Measurements on La2O3 (C-form, Ia-3) find an optical gap of 5.6 eV (film, onset of strong absorption, UV absorption edge). According to HSE06@PBE, hexagonal La2O3 (P-3m1, No. 164) (+0.8% biaxial strain in the (0001) plane) has a theoretical minimum direct band gap of 5.844 eV. In experiments on Co (Fm-3m), the saturation moment per atom is 1.7 μB (fcc, bulk phase value). At the WC level, Co (Fm-3m) shows a magnetic moment per atom of 1.66 μB per atom. According to LDA, stishovite (SiO2) (P42/mnm) has an energy difference ΔE with respect to the C2221 phase of -98.59 meV atom⁻¹. At the GGA-PBE level, ordered Ba0.8Ca0.2O (I4/mmm, No. 139) shows a hole effective mass (harmonic mean over directions) of 1.101 m₀. According to PBE+D3(BJ), V2Sn2S7Se (P3m1, No. 156) (-1% uniaxial strain along [11-20]) has a theoretical band gap E_g of 0.00 eV. At the MACE-MPA-0 (machine-learned potential) level, Ti4AlN5 (C2/m, No. 12) shows a min. optical phonon freq. at Γ (imag. as negative) of 146.0 1/cm. According to LDA, Sr2MoTiO6 (P4/mmm, No. 123) has a D_calc of 5.862 g/cc, a ⟨d_NN⟩ of 2.087 Å, a lattice constant a of 3.876 Å, a lattice constant c of 7.825 Å and an avg. NN distance at the Ti site (6 neighbors) of 1.936 Å. When CsCl (Fm-3m) is measured, the melting point is 918 K (NaCl type). At the r²SCAN level, rock-salt CsCl (Fm-3m, No. 225) shows a T_m of 804.2 K. According to rev-vdW-DF2, Sr2TiSnO6 (P4/m) (-1.5% biaxial strain in the (110) plane) has a hole effective mass (harmonic mean over directions) of 1.134 m₀. According to GGA-PBEsol, ordered Si0.5Sn0.5 (Imm2, No. 44) (+2.4% biaxial strain in the (001) plane, other dimensions held) has a strain energy of 12.00 meV atom⁻¹ and a mean biaxial stress (tension positive) of 3.014 GPa. According to SevenNet-l3i5 (machine-learned potential), HfNbCN (R3m, No. 160) has a volume per atom of 11.7 A^3/atom. According to GGA-PBEsol, Heusler TiRu2Al has a bulk elastic modulus of 229 GPa. According to GGA-PBE, PdNiCu4Ga4 (P4mm) (remark: doubtful: it includes the strain energy of another functional's geometry) has a ΔE_f of -0.12 eV atom⁻¹. According to GGA-PBEsol, In2SbAs (Cm) (Cm order) has a volume per atom of 31.3 A^3/atom. At the PET-OMat-S (machine-learned potential) level, half-Heusler HfNiSi (+1.5% uniaxial strain along [001]) (remark: without LO-TO splitting) shows a highest Γ-point phonon frequency of 308 1/cm. According to MACE-MPA-0+D3(BJ) (machine-learned potential), Sr2TiMnO6 (Fm-3m, No. 225) (+3.6% shear strain between [001] and [110]) has a strain energy of 4.662 meV atom⁻¹ and a shear component of the stress tensor of 3.593 GPa.